Relaxed structures from a DFT study of the reaction N2O* → NO* + N* on Ir(111) precovered with 3.1 acac per nm²

They can include metastable forms and reference structures, such as a clean host or a free molecule. Learned potentials proposed many of the starting structures, and made any amorphous part.

A slab (C25H35Ir150O10), relaxed in rev-vdW-DF2 with the first 100 atoms held:
220
Lattice="13.643 0 0 -6.8215 11.8152 0 0 0 30" pbc="T T F"
Ir 1.364 0.788 6
Ir 4.093 0.788 6
Ir 6.821 0.788 6
Ir 9.55 0.788 6
Ir 12.279 0.788 6
Ir 0 3.151 6
Ir 2.729 3.151 6
Ir 5.457 3.151 6
Ir 8.186 3.151 6
Ir 10.914 3.151 6
Ir -1.364 5.514 6
Ir 1.364 5.514 6
Ir 4.093 5.514 6
Ir 6.822 5.514 6
Ir 9.55 5.514 6
Ir -2.729 7.877 6
Ir 0 7.877 6
Ir 2.729 7.877 6
Ir 5.457 7.877 6
Ir 8.186 7.877 6
Ir -4.093 10.24 6
Ir -1.364 10.24 6
Ir 1.364 10.24 6
Ir 4.093 10.24 6
Ir 6.822 10.24 6
Ir 0 0 8.228
Ir 2.729 0 8.228
Ir 5.457 0 8.228
Ir 8.186 0 8.228
Ir 10.914 0 8.228
Ir -1.364 2.363 8.228
Ir 1.364 2.363 8.228
Ir 4.093 2.363 8.228
Ir 6.822 2.363 8.228
Ir 9.55 2.363 8.228
Ir -2.729 4.726 8.228
Ir 0 4.726 8.228
Ir 2.729 4.726 8.228
Ir 5.457 4.726 8.228
Ir 8.186 4.726 8.228
Ir -4.093 7.089 8.228
Ir -1.364 7.089 8.228
Ir 1.364 7.089 8.228
Ir 4.093 7.089 8.228
Ir 6.821 7.089 8.228
Ir -5.457 9.452 8.228
Ir -2.729 9.452 8.228
Ir 0 9.452 8.228
Ir 2.729 9.452 8.228
Ir 5.457 9.452 8.228
Ir 0 1.575 10.456
Ir 2.729 1.575 10.456
Ir 5.457 1.575 10.456
Ir 8.186 1.575 10.456
Ir 10.914 1.575 10.456
Ir -1.364 3.938 10.456
Ir 1.364 3.938 10.456
Ir 4.093 3.938 10.456
Ir 6.822 3.938 10.456
Ir 9.55 3.938 10.456
Ir -2.729 6.301 10.456
Ir 0 6.301 10.456
Ir 2.729 6.301 10.456
Ir 5.457 6.301 10.456
Ir 8.186 6.301 10.456
Ir -4.093 8.665 10.456
Ir -1.364 8.665 10.456
Ir 1.364 8.665 10.456
Ir 4.093 8.665 10.456
Ir 6.821 8.665 10.456
Ir -5.457 11.027 10.456
Ir -2.729 11.027 10.456
Ir 0 11.027 10.456
Ir 2.729 11.027 10.456
Ir 5.457 11.027 10.456
Ir 1.364 0.788 12.684
Ir 4.093 0.788 12.684
Ir 6.821 0.788 12.684
Ir 9.55 0.788 12.684
Ir 12.279 0.788 12.684
Ir 0 3.151 12.684
Ir 2.729 3.151 12.684
Ir 5.457 3.151 12.684
Ir 8.186 3.151 12.684
Ir 10.914 3.151 12.684
Ir -1.364 5.514 12.684
Ir 1.364 5.514 12.684
Ir 4.093 5.514 12.684
Ir 6.822 5.514 12.684
Ir 9.55 5.514 12.684
Ir -2.729 7.877 12.684
Ir 0 7.877 12.684
Ir 2.729 7.877 12.684
Ir 5.457 7.877 12.684
Ir 8.186 7.877 12.684
Ir -4.093 10.24 12.684
Ir -1.364 10.24 12.684
Ir 1.364 10.24 12.684
Ir 4.093 10.24 12.684
Ir 6.822 10.24 12.684
Ir 5.46 0.008 14.923
Ir 8.179 0.012 14.889
Ir 13.635 0.007 14.936
Ir 1.346 2.348 14.882
Ir 12.268 2.348 14.901
Ir 4.099 2.372 14.94
Ir 6.821 2.366 14.933
Ir -0.018 4.714 14.888
Ir 2.733 4.732 14.902
Ir 5.457 4.728 14.94
Ir 8.194 4.716 14.929
Ir 10.911 4.707 14.924
Ir -4.097 7.096 14.91
Ir -1.368 7.088 14.879
Ir 1.372 7.083 14.88
Ir 4.088 7.082 14.89
Ir 6.829 7.077 14.923
Ir -5.449 9.465 14.912
Ir -2.735 9.458 14.918
Ir 0 9.468 14.882
Ir 2.726 9.468 14.889
Ir 5.463 9.469 14.912
Ir -4.094 11.813 14.914
Ir 4.087 11.811 14.929
Ir 9.544 2.355 14.951
Ir 1.358 3.936 17.031
Ir 1.348 8.632 17.034
Ir 4.088 8.664 17.039
Ir 6.809 8.655 17.046
Ir 10.915 1.544 17.122
Ir 2.687 1.603 17.055
Ir 5.422 1.562 17.121
Ir 8.158 1.56 17.143
Ir 4.065 3.935 17.134
Ir 6.824 3.943 17.119
Ir 9.565 3.917 17.098
Ir -1.33 3.98 17.087
Ir -2.7 6.331 17.067
Ir -0.006 6.317 17.05
Ir 5.455 6.332 17.098
Ir -1.336 8.643 17.062
Ir -4.075 8.658 17.118
Ir -2.699 11.005 17.101
Ir 2.729 10.976 17.087
Ir 5.48 11.001 17.137
Ir 0.003 1.628 17.238
Ir 2.701 6.307 17.154
Ir 8.189 6.311 17.172
Ir -5.439 11.044 17.168
Ir 0.046 10.983 17.175
O -1.031 3.628 19.044
O 2.255 10.852 19.056
C 0.945 11.292 19.117
C 7.832 1.048 19.186
O 5.515 1.634 19.215
C 11.431 1.557 19.176
C -0.806 2.273 19.153
O 9.648 4.043 19.219
O 6.736 4.143 19.231
O 5.212 6.693 19.24
O -2.769 11.159 19.213
O 3.805 3.984 19.29
C 8.256 5.998 19.295
C 2.846 6.205 19.284
O -4.327 8.759 19.283
C -5.158 11.015 19.312
O 5.278 11.078 19.259
C 9.565 5.306 19.451
C 4.017 7.089 19.5
H 10.745 2.22 19.727
C -5.203 9.587 19.675
C 11.543 0.253 19.814
H 8.716 1.332 19.78
C 6.617 1.559 19.815
C 3.109 4.864 19.844
C 7.205 5.124 19.847
H 1.954 6.646 19.75
H 8.301 6.959 19.809
H -5.976 11.546 19.793
C -3.845 11.523 19.754
H 0.257 9.468 20.012
H -2.025 5.49 20.056
H 2.846 8.788 20.144
H 4.606 9.061 20.132
H 1.087 2.418 20.172
H -2.977 7.035 20.16
H 6.748 8.381 20.204
C 0.219 10.547 20.227
C -2.997 5.945 20.282
C 3.823 8.322 20.334
H -0.835 10.842 20.3
C 0.066 2.077 20.385
H 0.1 1.037 20.732
H 3.349 1.579 20.667
C 7.425 9.111 20.68
C 3.108 0.551 20.989
H 6.824 9.935 21.081
C 11.088 0.077 21.235
H -0.351 2.691 21.206
H 1.466 4.639 21.184
C 2.567 4.594 21.22
H 0.728 10.726 21.197
H 3.172 11.759 21.218
C 6.627 1.883 21.281
C 6.799 5.32 21.281
H -3.242 5.723 21.343
H 3.867 8.027 21.404
H 7.498 2.511 21.516
H 5.886 4.756 21.506
H 6.644 6.387 21.486
H 7.955 8.601 21.502
H 3.964 0.191 21.579
H 2.198 0.558 21.602
H 5.7 2.391 21.574
H 2.881 3.611 21.59
H 4.712 10.998 21.69
H 11.315 0.97 21.834
H 6.734 0.951 21.861
H 7.613 4.971 21.942
H 2.897 5.382 21.917
